We ran rev-vdW-DF2 on Ti_Ru in Ru(10$\bar{1}$1) (site depth 4.4 Å) and found that its height of Ti above the clean surface's top atoms is -4.36 Å, its displacement of Ti from the lattice site is 0.02 Å, its distance from Ti to the nearest Ru is 2.65 Å, its Bader charge of Ti is 1.28 e and its largest displacement of a host atom is 0.03 Å. We ran rev-vdW-DF2 on Ti substituting for one Zr atom at a depth of 1.1 Å in Si-terminated ZrSi$_{2}$(021) (c shortest, b longest axis (c < a < b)) and found that its height of Ti above the clean surface's top atoms is -1.24 Å, its displacement of Ti from the lattice site is 0.15 Å, its distance from Ti to the nearest Si is 2.63 Å, its Bader charge of Ti is 1.18 e and its largest displacement of a host atom is 0.14 Å. We ran rev-vdW-DF2 on Ti in place of one Si atom 0.3 Å below the Si-terminated C49-TiSi2(021) surface (axes a < c < b) (remark: the real surface would probably be partly covered by its own adatoms) and found that its height of Ti above the clean surface's top atoms is -0.08 Å, its displacement of Ti from the lattice site is 0.47 Å, its distance from Ti to the nearest Si is 2.61 Å, its distance from Ti to the nearest Ti is 2.63 Å, its Bader charge of Ti is 0.84 e and its largest displacement of a host atom is 0.26 Å.